Formula, Symmetry, System, Theory, Remark, Top optical phonon [cm⁻¹]
KTlO, C2/m, "-3.6% uniaxial strain along [010], other dimensions held", GGA-PBEsol, without LO-TO splitting, 368
rhombohedral Ti2Al3Ru3, R-3m, -, PET-OMat-S (machine-learned potential), without LO-TO splitting, 370
PSeO, I4/mmm, -, GGA-PBEsol, without LO-TO splitting, 440
Pb3SnCd2S6, P-3m1, -, MACE-MPA-0 (machine-learned potential), without LO-TO splitting, 263
monoclinic Cu4CoSi2S7, C2, -, MACE-MPA-0 (machine-learned potential), not the ground state; without LO-TO splitting, 479
LuNiPb, P63mc, -, PET-OMat-S (machine-learned potential), without LO-TO splitting, 167
orthorhombic Na3PSe4, Pmn2_1, -, PET-MAD-S 1.6 (machine-learned potential), without LO-TO splitting, 433
rhombohedral Ag2Au5, R-3m, -, PET-OMat-S (machine-learned potential), without LO-TO splitting, 151
trigonal Sr3Ag2Zn2Sb4, P-3m1, -, PET-OMAD-S (machine-learned potential), without LO-TO splitting, 178
tetragonal CaCrRh2, P4/mmm, -, GGA-PBEsol, without LO-TO splitting, 272
Pb2SSe, -, sheet, PET-OMat-S (machine-learned potential), without LO-TO splitting, 236
CoAg2Cu, P4/mmm, -, BEEF-vdW, without LO-TO splitting, 196
tetragonal Y8Fe2InGa5, I4/mmm, -, PET-OMat-S (machine-learned potential), without LO-TO splitting, 201
Na2AgF3, P-3m1, -, PET-MAD-S 1.6+D3(BJ) (machine-learned potential), without LO-TO splitting, 384
orthorhombic TaMn4PtC2, Immm, -, MACE-MPA-0 (machine-learned potential), without LO-TO splitting, 459
orthorhombic Ti3Ru5, Cmmm, -, MACE-MPA-0 (machine-learned potential), without LO-TO splitting, 258
α-GaF3, -, -, GGA-PBEsol, without LO-TO splitting, 641
tetragonal Au2NiSn, P4/mmm, -, DFT-LDA, without LO-TO splitting, 185
trigonal TiP2O6F2, P-3, -, SevenNet-0+D3(BJ) (machine-learned potential), without LO-TO splitting, 1068
monoclinic Ni5Co2Pt4, Cm, -, MACE-MPA-0 (machine-learned potential), without LO-TO splitting, 235
tetragonal CaTiO3, I4/mcm, +1.5% uniaxial strain along [110], HSE, without LO-TO splitting, 859
cubic CaIn2O4, Fd-3m, -, GGA-PBEsol, without LO-TO splitting, 581
SrMnInP, P4/nmm, -, PET-OMat-S (machine-learned potential), without LO-TO splitting, 346
Sr4Te3, R-3m, -, MACE-MPA-0+D3(BJ) (machine-learned potential), without LO-TO splitting, 143